First-principles data

compound & symmetry & system & theory & remark & result \\
\hline
a-In–Ga–Zn–O with cation ratio In:Ga:Zn = 5:1:6 & - & Zn atom (bonded to 4 O; 3.90 Å from the defect) at an O vacancy holding one H (charge -1; as H on metal; the missing O was bonded to 4 Zn; nearest metals Zn at 1.8 Å, Zn at 1.9 Å, Zn at 2.1 Å, Zn at 2.1 Å and Ga at 3.5 Å) & HSE06 on r2SCAN geometries & such values missed their lab check; a learned potential made the glass; it may ionize in a larger cell; metals trap two of the electrons, and in HSE06 such forms are almost never as stable as charge +1 & ⁶⁷Zn NQCC (C_Q) 26.6 MHz \\
ordered Ga$_{0.25}$Al$_{0.75}$P & P$\bar{4}$3m, #215 & $\mathrm{Gd_{Ga}}$ center, chemically ordered alloy & HSE06 hybrid DFT & - & r$_{min}$(Gd–P), charge state q = 0 2.65 Å; displacement of Gd from the lattice site in charge state 0 0.04 Å \\
a free-standing (100) film of 8 cation layers cut from tetragonal (P42/nmc) Hf0.5Zr0.5O2 & - & indexed on a 3.6 × 3.6 × 5.2 Å cell, Hf and Zr in alternate planes, with 1 × (3 O replaced by 2 N) on each face per 37 Å² cell & PBEsol on r2SCAN+rVV10 geometries & not checked against measurements; it may have no barrier to the lower form; only metastable & specific surface energy (mean of both faces, relative to the crystal and free NH3 and H2O at 0 K) 3.24 J m-2; energy above the monoclinic bulk (space group P21/c), with NH$_3$ and H$_2$O referenced to the free molecules at 0 K 1044.7 meV per cation; magnitude of the vacuum-level offset between the two faces 0.24 eV \\
otherwise H-covered Si(110) & - & band of the Si-H stretch of SiH bonded to three Si (one mode per cell) beside the reacting site before the step SiH2Cl2(g) → SiHCl2* + H* (at two bonded surface atoms (bare Ge and bare Ge)), 1.3 nm² cell & DFT (PBEsol) & - & average length of the bonds undergoing the stretching vibration 1.510 Å \\
adsorbate-free Cu(100) & - & C atom (in C5H5; bonded to H and 2 C, and to 2 Cu of the surface) of reacted MgCp2 (split into C5H5Mg (on Cu) and C5H5 (on Cu)), coverage = 0.99/nm2 & r2SCAN on r2SCAN+rVV10 geometries & other products may be lower & Bader atomic charge q(C) in the electronic ground state -0.22 e; atoms-in-molecules (AIM) charge on C with the core vacancy present and its charge counted -1.26 e; gain in QTAIM electron population of the adsorbate due to the core hole (exaggerates the charge transfer) 0.66 \\
NbC & Fm$\bar{3}$m, #225 & vacancy-mediated migration of Zr, substitutional on the Nb site, paired with V_Nb & optB86b-vdW on r2SCAN geometries & not checked against measurements; activation energies built on it missed their lab check & migration barrier in all three dimensions 5.11 eV; peak energy of the highest impurity–vacancy exchange step, measured from the most strongly bound impurity–vacancy pair 5.05 eV \\
bare Ir(111) substrate & - & ordered monolayer of the thiol C11H24OS (R-SH → RS* + ½ H2, R = 11-hydroxyundecyl), grafting density 5.24 molecules/nm², 1 per simulation cell & optB88-vdW on rev-vdW-DF2 geometries & this kind of calculation missed its lab check; such changes were mostly too negative; noisy by about 0.05 eV & change in work function after coating (Δφ) -2.05 eV \\
ordered Ga$_{0.5}$Al$_{0.5}$Sb & P$\bar{4}$m2, #115 & $\mathrm{N_{Sb}}$ center, chemically ordered alloy & DD-RSH-CAM & a charge may not be stable & lowest stable charge state -2 e \\
[Fe(C$_7$H$_4$O$_3$)(H$_2$O)$_4$]+ in water & - & octahedral, sextet, ligand bound by 1 carboxyl O and 1 phenolic O; ligand, in any protonation state: salicylate & B3LYP-D4/C-PCM with no outer waters & - & highest ν$_{harm}$ 3819 cm^-1 \\
ZrC & Fm$\bar{3}$m, #225 & $\mathrm{Ni_{C}}$ center, rich limits from the elemental reference phases or the onset of spontaneous vacancy formation, neglecting secondary compound phases & RPBE on r2SCAN geometries & not checked against measurements & solution energy of Ni under Zr-rich conditions, relative to bulk Ni 2.02 eV; solution energy of Ni under C-rich conditions, relative to bulk Ni 2.90 eV \\
amorphous Ga-Zn oxide (Ga:Zn = 5:1) & - & Ga atom (bonded to 5 O at 1.83 to 2.25 Å), defect-free, quenched sample 4 & HSE06 on r2SCAN geometries & such values missed their lab check; a learned potential made the glass & C_Q (e²qQ/h) of ⁷¹Ga 25.3 MHz \\
Ge at the Cu(111)/Ta$_2$N(0001) coincidence interface (trigonal Ta$_2$N, Ta-terminated) & - & substituting for Cu 3.1 Å from the interface plane, one solute atom per 0.72 nm², matched at 13:9 surface cells, rotated by 13.9°, Ta$_2$N strained by -1.2% and -1.2% & r2SCAN meta-GGA & not checked against measurements; an idealized interface, with no sites tried inside the Ta2N & E$_{seg}$ vs. substitutional solute in bulk Cu (E$_{seg}$ < 0: segregation favored) -0.10 eV \\